* RuSi (ruthenium monosilicide) (P$\bar{6}$m2, no. 187), no spin: r2SCAN meta-GGA D$_{calc}$ 7.61 g/cc, crystal binding energy relative to isolated atoms 5.99 eV per atom, total DOS at the Fermi energy 0.464 per eV per atom; vs measured: RuSi (FeSi type, P213): density = 8.25 g/cm³
* LiCuO$_2$ (I4$_1$/amd, no. 141): r2SCAN+U+rVV10 mean atomic volume 8.3 Å3/atom